Computed values

| compound | symmetry | case | functional | remark | log₁₀(N_vac/N_host) for a trapped Cl fraction of 0.5 at T = 100 °C | log₁₀(N_vac/N_host) for a trapped Cl fraction of 0.5 at T = 400 °C | log₁₀(N_vac/N_host) for a trapped Cl fraction of 0.5 at T = 800 °C |
|---|---|---|---|---|---|---|---|
| OsAl | Pm-3m, #221 | Cl bound to the Os vacancy | r2SCAN+rVV10 on rescaled r2SCAN geometries | not checked against measurements | -63.5 | -36.0 | -23.2 |
| ScAl | Pm-3m, #221 | Cl bound to the Al vacancy | RPBE on rescaled r2SCAN geometries | not checked against measurements | -28.0 | -15.9 | -10.3 |